MgLaNiSi2 [I-4m2] by DFT (r2SCAN) => volume 18.4 Å³/atom
Ag2HgGeTe3S [Cm] by DFT (r2SCAN) => volume 29.8 Å³/atom